DFT results

We ran HISS on a film with its surfaces parallel to the (112̄0) planes of CdInPSe (about 8 Å thick (on the ordered crystal's own axes)) and found that its CBM depth below vacuum is 3.78 eV.
When the NaCuC₂(110) surface (#123) (7.9 Å film) is calculated with PBEsol, the CBM depth below vacuum is 3.91 eV.
We ran optB86b-vdW on the CsIF(101) surface (#139) (8.5 Å film) and found that its CBM depth below vacuum is 2.68 eV.
When a film with its surfaces parallel to the (110) planes of radium telluride (about 13 Å thick, with Ba for the outermost Ra) is calculated with r2SCAN, the CBM depth below vacuum is 2.45 eV.
We ran LDA on a film with its surfaces parallel to the (010) planes of Ag₂PdF₄ (about 9 Å thick (on the ordered crystal's own axes), with Br for the outermost F) and found that its CBM depth below vacuum is 4.92 eV.
When a film with its surfaces parallel to the (010) planes of AgOF (about 10 Å thick (on the ordered crystal's own axes)) is calculated with PBEsol (remark: doubtful: the cell's symmetry or starting geometry may have kept it from a lower structure), the CBM depth below vacuum is 5.42 eV.
When a freestanding sheet of CrPS₃Te (#12) (2 layers) is calculated with HSE06, the CBM depth below vacuum is 4.81 eV.
When a freestanding sheet of Zr₃TiS₈ (#166) (3 layers) is calculated with r2SCAN+rVV10, the CBM depth below vacuum is 5.74 eV.
When neutral V_{S} (next to 2 Ti and 1 Zr) in a sheet of Zr₂TiS₆ (27-atom cell) is calculated with HSE06 (remark: doubtful: the cells may be in different spin or electronic states, so their differences needn't come from the stated change), the CBM depth below vacuum is 4.94 eV.
We ran r2SCAN on the RbIrTe₂(112̄0) surface (#166) (10.3 Å film) and found that its CBM depth below vacuum is 3.04 eV.
We ran PBEsol on the Ag₂CdGeSe₃Te(010) surface (#8) (8.4 Å film) and found that its CBM depth below vacuum is 4.52 eV.
We ran r2SCAN on the SrN₆(010) surface (#70) (11.5 Å film) and found that its CBM depth below vacuum is 1.92 eV.